First-principles data

cubic LaIn₃ (Pm3̄m) | PBE0 | ΔHf -0.60 eV atom⁻¹; vs lab value: formation enthalpy -49.94 kcal/mol (AuCu3 type, 298 K, DTA)
monoclinic tricalcium tungstate (P2₁/c) | r²SCAN | cohesive energy 6.18 eV atom⁻¹